First-principles data

With HSE06, we obtain for Ir₃CoNb₂ (R-3m) (remark: doubtful: the cell isn't fully relaxed) a formation energy from the elements of -0.3 eV atom⁻¹. Calculations on SnGaAgSc (Pmmm) with PET-OMat-S (machine-learned potential) yield a formation energy from the elements of -0.4 eV atom⁻¹. With HSE06, we obtain for Cu₄LiNb (F-43m) a calculated band gap E_g of 0.0 eV. With HSE06, we obtain for Ga₃BN₂P₂ (P-4m2) an atomic volume of 13 Å3/atom. With HISS+SOC, we obtain for BeCd2Te3 (P3m1) (on the lattice of BeZn2Te3) a calculated band gap E_g of 2.1 eV. With r²SCAN, we obtain for Sn₂BeMgP₂As₂ (P1) (+3% biaxial strain in the (001) plane) (remark: without LO-TO splitting) a maximum zone-center phonon frequency (no LO-TO splitting) of 485 cm^-1. Calculations on WMo3N4 (P-3m1) with MACE-MPA-0 (machine-learned potential) yield a bulk modulus K of 439 GPa. With PBEsol, we obtain for CsNaLiLaI6 (R3) a calculated band gap E_g of 3.0 eV.